Calculated properties

perovskite SrTiO₃ with 1 Al substituting for Ti and 1 H interstitial per 4 formula units, lowest arrangement found, stress-free, space group P1, pseudocubic axes a ≤ b ≤ c by DFT (PBEsol) (remark: the same calculation in r2SCAN+rVV10 missed its lab check; the cell is polar, so this may be a frozen ferroelectric's response; omits the quantum motion that keeps real SrTiO3 non-polar) => soft-mode frequency along a 113 cm-1, soft-mode frequency along b 80 cm-1, soft-mode frequency along c 124 cm-1, soft-mode share of the ionic permittivity along a 0.13, soft-mode share of the ionic permittivity along b 0.79, soft-mode share of the ionic permittivity along c 0.33
acetic acid adsorbed on hydroxylated monoclinic HfO2(-111), with 2.3 terminal OH and 2.3 bridging OH per nm², coverage 0.76 per nm², reacted: split into C2H3O2 (on Hf) and H (on O), 1 O-H bond opened by HSE06-D3//r²SCAN+rVV10 (remark: not checked against measurements; other products may be lower) => reactive adsorption energy from the gas (negative if exothermic) -2.42 eV
Cl-covered Si(100)-p(2×1) with all dimers doubly occupied (one Cl per dimer Si), O atom (in O4Ru; bonded to Ru, and to 2 Si of the surface; O-Ru 2.26 Å, O-surface Si 1.65 to 1.72 Å; one of 2 alike) of reacted RuO4 (split into Ru (on Si) and 4 × O (on Si)), coverage 0.85 per nm² by r²SCAN+rVV10 (remark: other products may be lower) => height above the adsorbate-free surface's top heavy atom -1.6 Å
monoclinic Ga₂O₃, P(Ga), tetrahedral Ga site, charge +2, no free-carrier scattering, 1e20 defects/cm³ by r²SCAN + T-matrix and Boltzmann transport (remark: this method missed its lab check on dopants that give free carriers; the defect's scattering is probably a little low; the longest shear waves are probably too slow) => mean phonon-defect scattering rate (1 THz) 0.41 ns⁻¹
zinc blende AlP, Wᵢ by r2SCAN meta-GGA => distance from the W atom to its nearest neighbour, Al (charge +3) 2.60 Å, distance from the W atom to its nearest neighbour, Al (charge +2) 2.52 Å, distance from the W atom to its nearest neighbour, Al (charge +1) 2.51 Å, distance from the W atom to its nearest neighbour, Al (charge 0) 2.48 Å
Ti replacing Cu at the (112)[11̄0] STGB in θ-CuAl₂, one solute atom per 0.83 nm² by r2SCAN meta-GGA (remark: not checked against measurements; the fracture surfaces are metastable) => Rice-Wang change in the work of separation per solute atom (negative if embrittling) (solute left where the cleavage finds it) 0.61 eV, change in the work of separation per area (solute left where the cleavage finds it) 0.12 J/m², free-surface segregation energy from a substitutional site in bulk CuAl2 (negative if bound) (solute left where the cleavage finds it) -0.83 eV
the reaction SiCl2OC(CH3)(CHC(CH3)(O))* → SiClOC(CH3)(CHC(CH3)(O))* + Cl* on Ru/Si-terminated CsCl-type RuSi(110) by harmonic transition-state theory on rev-vdW-DF2 (remark: this method missed its lab check on barriers; the saddle has no imaginary mode on a rigid slab) => log10 of the forward rate constant in s⁻¹ (200 °C) 6.2, log10 of the forward rate constant in s⁻¹ (300 °C) 7.4, log10 of the forward rate constant in s⁻¹ (400 °C) 8.3, log10 of the backward rate constant in s⁻¹ (300 °C, per site at unit coverages) 11.8
the reaction cod* + O* → cyclo[CCH2CH2CHCHCH2CH2CH]* + OH* on Ir(211), cod: 1,5-cyclooctadiene by rev-vdW-DF2 (remark: not checked against measurements) => reaction energy (each species adsorbed separately) -0.13 eV
a-In-Zn-O (cation ratio In:Zn = 2:1), In atom (neighbours O at 2.12, 2.14, 2.15, 2.32, 2.40 and 2.45 Å; nearest metal Zn at 2.94 Å; 4.39 Å from the defect) at an O vacancy (charge +1; the missing O was bonded to 3 In; nearest metals In at 2.0 Å, In at 2.1 Å, In at 2.9 Å, In at 3.2 Å and In at 3.7 Å) by LAK on r²SCAN geometries (remark: not checked against measurements; a learned potential made the glass; it may ionize in a larger cell; the isotropic part lacks core polarization; this form is never the stable one in HSE06) => isotropic ¹¹⁵In hyperfine coupling 115 MHz, principal ¹¹⁵In hyperfine value (smallest in size) 114 MHz, principal ¹¹⁵In hyperfine value (middle in size) 114 MHz, principal ¹¹⁵In hyperfine value (largest in size) 118 MHz
Mo((CH3)3CN)2(CH3)Cl adsorbed on Mo(110) by RPBE//rev-vdW-DF2 (remark: the same calculation in rev-vdW-DF2 missed its lab check; a ligand is bound by another atom than usual) => formation energy (against Mo(s), CH4(g), NH3(g), HCl(g) and H2(g)) 7.08 eV
fivefold site of GaF₃(011̄2), ligand transfer F* + SiHCl(CH3)2 → Cl* + SiHF(CH3)2, which hands Cl to a top Ga atom (originally bonded to 5 F), 2.01 nm² cell by transition-state theory on ωB97M-V//r²SCAN+rVV10 (remark: r2SCAN+rVV10 missed its lab check on barriers) => log10 of the rate of crossing the barrier in s⁻¹ (from the gas at 1 Torr, per free site, 350 °C) 4.6, log10 of the rate constant of crossing the barrier in s⁻¹ (from the adsorbed state, 150 °C) 6.4, log10 of the rate constant of crossing the barrier in s⁻¹ (from the adsorbed state, 250 °C) 7.5, log10 of the rate constant of crossing the barrier in s⁻¹ (from the adsorbed state, 350 °C) 8.2
HN(CH₃)₂(ads) on Si-terminated MoSi₂(112), tetragonal phase by optB88-vdW//rev-vdW-DF2 (remark: the same calculation in rev-vdW-DF2 missed its lab check) => adsorption energy (negative if bound) -1.43 eV, formation energy (against CH4(g), NH3(g) and H2(g)) 0.45 eV
gaseous ZnEt⁻, singlet, anion of: ethylzinc by ωB97X-D3(BJ) => Zn-C distance (center to ligand) 2.156 Å
Sc-substituted CaTiO₃ perovskite (2 Sc replacing Ti, 1 O vacancy, 8-f.u. cell), lowest arrangement found, stress-free, space group P1, pseudocubic axes a ≤ b ≤ c, single domain at 0 K and fixed strain by DFT-LDA (remark: the same calculation in r2SCAN+rVV10 missed its lab check; the cell is polar, so this may be a frozen ferroelectric's response; r2SCAN+rVV10 overestimates undoped CaTiO3's permittivity) => permittivity between fields of ±1 MV/cm (along b) 53.8, polarization induced by 1 MV/cm (along b, in the stiffer sense) 4.65 μC/cm², energy density stored at 1 MV/cm (along b, in the stiffer sense) 2.34 J/cm³, polarization induced by 1 MV/cm (along b, in the softer sense) 4.69 μC/cm², energy density stored at 1 MV/cm (along b, in the softer sense) 2.36 J/cm³
adsorbed CHC on the (101̄5) surface of ruthenium, 1.35 nm² cell by RPBE//rev-vdW-DF2 (remark: the surface itself rearranges) => mean formation energy per adsorbate (11.1 per nm², against CH4(g) and H2(g)) 3.30 eV
breakup of surface-bound SiCl₂OC(CH₃)(CHC(CH₃)(O)) into surface-bound acac and SiCl₂ fragments on the PtSi(011) slab terminated by silicon (bulk cell edges b < a < c), acac: acetylacetonate by optB88-vdW//rev-vdW-DF2 (remark: the same calculation in rev-vdW-DF2 missed its lab check; the barrier may be far too high, as the path may not begin at the reactant's lowest pose) => activation barrier from the adsorbed reactant 1.57 eV
Ge monolayer on Si(001)-(2×1), bare except at the reaction site, reaction H* + H* → H2(g) (recombinative desorption) at neighbouring atoms of two dimers in one row (Ge-H and Ge-H), 2.36 nm² cell by r²SCAN+rVV10 (remark: not checked against measurements; a state with two lone dangling bonds may have a lower, spin-polarized form) => reaction energy (to the separated products) 0.99 eV, reaction energy (to the adsorbed products, before desorption) 0.91 eV, desorption energy of the gaseous product 0.08 eV
fluorinated anatase TiO₂(101) (10.3 F nm⁻²), reaction TiCl2* + F* + SiCl4(g) → TiCl3* + SiFCl3(g) at a top Ti atom (originally bonded to 4 O and 2 F), 1.16 nm² cell by rev-vdW-DF2//r²SCAN+rVV10 (remark: not checked against measurements; a state may be metastable) => reaction energy of the ligand's uptake 0.86 eV
V_O in Pt(111)/a-Al₂O₃/Pt(111), 2.2 Å from the electrode's outer plane at interface 2, at a site bonded to 2 Al + 1 Pt, 9.9×10¹³ per cm² by DFT (PBEsol) (remark: one site in one model; another form of the defect shifts it differently; only its sign was checked against measurements) => shift of the electron barrier (positive if the effective work function rises) -0.46 eV
an extra Ru atom in amorphous Si3N4, charge 0, mean over cells' lowest sites by r2SCAN meta-GGA (remark: a learned potential made the glass; the guest binds to a flaw of the glass in some cells) => Bader charge of Ru 0.09 e, net spin moment 1.5 μB
amorphous In-Ga-Zn-O (In:Ga:Zn = 5:1:3), O atom (bonded to 2 In and 2 Zn; 2.61 Å from the defect) at interstitial H (charge -1; as H on metal; nearest metals In at 1.8 Å, Zn at 1.9 Å, In at 2.7 Å, Zn at 2.8 Å and Zn at 3.6 Å) by r2SCAN meta-GGA (remark: not checked against measurements; a learned potential made the glass; usually not the lowest form at this charge; without the cell's charged background, about 0.2 eV higher per unit of positive charge; with the core hole its sign may differ) => initial-state O 1s binding-energy shift (relative to its element's mean in the defect-free film) -0.26 eV, initial-state O 1s binding-energy shift (relative to the same atom without the defect) -0.60 eV
wurtzite Ga₀.₇₅Sc₀.₂₅N containing 16.7 at.% boron relative to total cations, stress-free, one quasi-random Ga28Sc12B8N48 cell by DFT (PBEsol) (remark: not checked against measurements) => longitudinal sound speed along c at open circuit 7.37 km/s
zinc-blende GaP (F-43m), interstitial H, in its lowest form at each charge by HSE06 hybrid DFT (remark: not checked against measurements) => change in formation energy at a hydrostatic volume change of -1.5% (charge -1, Fermi level at the valence band top) 18 meV, change in formation energy at a hydrostatic volume change of +1.5% (charge -1, Fermi level at the valence band top) -21 meV, change in formation energy at -2% biaxial strain in the (001) plane in the most favourable orientation (charge -1, Fermi level at the valence band top) -53 meV, change in formation energy at +2% biaxial strain in the (001) plane in the most favourable orientation (charge -1, Fermi level at the valence band top) -167 meV, change in formation energy at -1% strain under uniaxial stress along [110] in the most favourable orientation (charge -1, Fermi level at the valence band top) -62 meV, change in formation energy at +1% strain under uniaxial stress along [110] in the most favourable orientation (charge -1, Fermi level at the valence band top) -49 meV
SiO2 on relaxed Si0.5Ge0.5(001), Si atom (bonded to 3 O at 1.62 to 1.65 Å and 1 Ge at 2.42 Å; 0.2 Å into the amorphous SiO2 from the interface) in a stack by PBEsol ΔSCF on HSE06 geometries (remark: atoms' shifts narrowly missed their lab check; one small model of the interface; the alloy is an ordered stand-in; the frozen core made Si's shifts 12% too large in test molecules; includes this model's interface dipole) => core-level Si 2p binding-energy shift (relative to the mean line inside the Si0.5Ge0.5) 2.45 eV, initial-state part of the Si 2p shift (relative to the mean line inside the Si0.5Ge0.5) 1.31 eV, final-state (screening) part of the Si 2p shift (relative to the mean line inside the Si0.5Ge0.5) 1.14 eV